First-principles data

Compound & Case & Functional & Lattice constant a [Å] & Mean distance from the doped site to its 12 nearest neighbours [Å] & Change in volume per atom [%] \\
\hline
Cu3Au-type PdCu3 & Li incorporated on the Cu sublattice, substituted fraction x = 1/24 & r2SCAN meta-GGA & 3.673 & 2.607 & 0.044 \\